Calculated properties

Within GGA-PBEsol, MoGeSi (I4mm) (+0.75% biaxial strain in the (001) plane) is found to have a cell parameter a of 3.269 Å, a unit-cell parameter c of 7.985 Å, a calculated density of 7.652 g cm⁻³, an average nearest-neighbour interatomic distance of 2.616 Å, a min. Mo–1NN distance of 2.636 Å and a longest center-to-vertex distance in the Mo coordination polyhedron of 2.726 Å.

Within r²SCAN, Hf3Nb3C4 (P3m1) (at 12 GPa) is found to have a cell parameter a of 3.148 Å, a unit-cell parameter c of 15.55 Å, a calculated density of 10.73 g cm⁻³, an average nearest-neighbour interatomic distance of 2.178 Å, a min. Nb–1NN distance of 2.141 Å and a longest center-to-vertex distance in the Nb coordination polyhedron of 2.148 Å.

MnFeGaAs (P21) (+0.75% biaxial strain in the (010) plane) was studied in GGA-PBEsol, where its cell parameter a equals 4.679 Å, its lattice parameter b equals 4.605 Å, its unit-cell parameter c equals 4.724 Å, its calculated density equals 8.341 g cm⁻³, its average nearest-neighbour interatomic distance equals 2.357 Å and its min. As–1NN distance equals 2.326 Å.

Within GGA-PBE, tetragonal ordered Hf₀.₅Zr₀.₅O₂ (I4₁/a) is found to have a cell parameter a of 5.099 Å, a unit-cell parameter c of 10.51 Å, a calculated density of 8.111 g cm⁻³ and an average nearest-neighbour interatomic distance of 2.065 Å.

trigonal Ga₂InScO₆ (P3m1) was studied in GGA-PBEsol, where its cell parameter a equals 3.315 Å, its unit-cell parameter c equals 12.16 Å, its calculated density equals 5.673 g cm⁻³, its average nearest-neighbour interatomic distance equals 2.015 Å, its min. In–1NN distance equals 2.189 Å and its longest center-to-vertex distance in the In coordination polyhedron equals 2.199 Å.

Within r²SCAN, trigonal TaZr₃Hf₂N₆ (P3m1) (biaxial ε∥ = -1.5%, (0001) plane) is found to have a cell parameter a of 3.080 Å, a unit-cell parameter c of 16.59 Å, a calculated density of 10.92 g cm⁻³, an average nearest-neighbour interatomic distance of 2.234 Å, a min. N–1NN distance of 2.211 Å and a longest center-to-vertex distance in the N coordination polyhedron of 2.311 Å.

SnGe2S3 (I4/mmm) was studied in GGA-PBE, where its cell parameter a equals 3.954 Å, its unit-cell parameter c equals 16.83 Å, its calculated density equals 4.545 g cm⁻³ and its average nearest-neighbour interatomic distance equals 2.646 Å.

monoclinic Ge₂COS (Cc) was studied in GGA-PBE, where its cell parameter a equals 9.763 Å, its lattice parameter b equals 6.495 Å, its unit-cell parameter c equals 5.743 Å, its calculated density equals 3.748 g cm⁻³, its average nearest-neighbour interatomic distance equals 1.920 Å and its β (conventional cell) equals 92.20 °.

When InAs (F-43m) at ambient pressure is measured, the density is 5.66 g/cm³ (300 K). When InAs (wurtzite, P63mc) at ambient pressure is measured, a = 4.274 Å. WZ InAs (3 GPa) was studied in GGA-PBE, where its cell parameter a equals 4.288 Å, its unit-cell parameter c equals 7.051 Å, its calculated density equals 5.613 g cm⁻³, its average nearest-neighbour interatomic distance equals 2.630 Å, its min. As–1NN distance equals 2.630 Å and its longest center-to-vertex distance in the As coordination polyhedron equals 2.638 Å.

orthorhombic HfP₂S₆ (Fdd2) (biaxial ε∥ = +1%, (001) plane) was studied in r²SCAN, where its cell parameter a equals 8.051 Å, its lattice parameter b equals 11.54 Å, its unit-cell parameter c equals 21.59 Å, its calculated density equals 2.866 g cm⁻³, its average nearest-neighbour interatomic distance equals 2.077 Å and its min. S–1NN distance equals 2.013 Å.

orthorhombic Mn₂SrBaO₅ (Pmc2₁) (ferromagnetic order) was studied in GGA-PBE, where its cell parameter a equals 3.850 Å, its lattice parameter b equals 5.704 Å, its unit-cell parameter c equals 11.29 Å, its calculated density equals 5.554 g cm⁻³ and its average nearest-neighbour interatomic distance equals 2.106 Å.

Within GGA-PBE, monoclinic AlGaO₃ (Cm) (biaxial ε∥ = -1%, (100) plane) is found to have a cell parameter a of 12.30 Å, a lattice parameter b of 2.981 Å, a unit-cell parameter c of 5.735 Å, a calculated density of 4.699 g cm⁻³, an average nearest-neighbour interatomic distance of 1.838 Å and a min. O–1NN distance of 1.785 Å.

rhombohedral GaInS₃ (R3c) (biaxial ε∥ = +1.6%, (0001) plane) was studied in GGA-PBE, where its cell parameter a equals 6.548 Å, its unit-cell parameter c equals 17.13 Å, its calculated density equals 4.396 g cm⁻³, its longest center-to-vertex distance in the S coordination polyhedron equals 2.710 Å and its relative change in the (0001) interplanar spacing equals -1.125 %.

When AlYO3 (orthorhombic, Pnma) is measured, the density is 5.35 g/cm³ (single crystal, undoped). Within r²SCAN, cubic perovskite AlYO₃ (7.5 GPa) is found to have a cell parameter a of 3.643 Å, a calculated density of 5.630 g cm⁻³, an average nearest-neighbour interatomic distance of 1.972 Å, a min. Y–1NN distance of 2.576 Å, a longest center-to-vertex distance in the Y coordination polyhedron of 2.576 Å and a relative volume variation of -3.087 %.

orthorhombic PtIrSi₂ (Pmn2₁) (under uniaxial strain of -0.5% in the [100] direction) was studied in r²SCAN, where its cell parameter a equals 3.528 Å, its lattice parameter b equals 5.450 Å, its unit-cell parameter c equals 6.059 Å, its calculated density equals 12.64 g cm⁻³, its average nearest-neighbour interatomic distance equals 2.398 Å and its min. Pt–1NN distance equals 2.399 Å.

Within LDA, TiTa2NbC4 (Cmmm) (+0.8% biaxial strain in the (001) plane) is found to have a cell parameter a of 6.257 Å, a lattice parameter b of 8.853 Å, a unit-cell parameter c of 3.090 Å, a calculated density of 10.69 g cm⁻³, an average nearest-neighbour interatomic distance of 2.191 Å and a min. Ti–1NN distance of 2.177 Å.

Within PBE+D3(BJ), monoclinic P₂Se₃ (P2₁/c) is found to have a cell parameter a of 5.505 Å, a lattice parameter b of 13.30 Å, a unit-cell parameter c of 8.253 Å, a calculated density of 4.040 g cm⁻³, an average nearest-neighbour interatomic distance of 2.300 Å and a β (conventional cell) of 125.6 °.

Ag2Na2Cl3Br (Pmm2) was studied in GGA-PBE, where its cell parameter a equals 4.066 Å, its lattice parameter b equals 5.789 Å, its unit-cell parameter c equals 7.988 Å, its calculated density equals 3.956 g cm⁻³, its average nearest-neighbour interatomic distance equals 2.808 Å and its min. Na–1NN distance equals 2.778 Å.

ScPbPBr2 (P-6m2) was studied in r²SCAN+rVV10, where its cell parameter a equals 4.256 Å, its unit-cell parameter c equals 11.62 Å, its calculated density equals 4.035 g cm⁻³, its average nearest-neighbour interatomic distance equals 2.828 Å, its min. P–1NN distance equals 2.457 Å and its longest center-to-vertex distance in the P coordination polyhedron equals 2.457 Å.

orthorhombic ordered Eu₂SnSi₁.₅Ge₀.₅ (Amm2) was studied in PBE+U, where its cell parameter a equals 4.682 Å, its lattice parameter b equals 10.54 Å and its unit-cell parameter c equals 10.55 Å.

Within GGA-PBEsol, a two-dimensional (2D) nanosheet of ZrHf₂Se₆ is found to have a cell parameter a of 3.735 Å, a lattice parameter b of 19.29 Å, an average nearest-neighbour interatomic distance of 2.655 Å and a z_max − z_min of the atomic positions of 3.151 Å.

Within GGA-PBE, trigonal SnPb₂S₃ (P3̄m1) is found to have a cell parameter a of 4.212 Å, a unit-cell parameter c of 10.32 Å, a calculated density of 6.592 g cm⁻³ and an average nearest-neighbour interatomic distance of 2.967 Å.

Experiment gives SiO2 (P1) a density of 2.281 g/cm³ (α-tridymite, triclinic (pseudo-orthorhombic)). Within GGA-PBEsol, SiO2 (P1) is found to have a cell parameter a of 4.951 Å, a lattice parameter b of 7.131 Å, a unit-cell parameter c of 7.137 Å, a calculated density of 1.913 g cm⁻³, an average nearest-neighbour interatomic distance of 1.631 Å and a min. Si–1NN distance of 1.620 Å.

Within GGA-PBE, BaCaZr2O6 (P4/mmm) is found to have a cell parameter a of 4.187 Å, a unit-cell parameter c of 8.370 Å, a calculated density of 5.159 g cm⁻³, an average nearest-neighbour interatomic distance of 2.250 Å and a shortest interatomic distance involving Zr of 2.044 Å.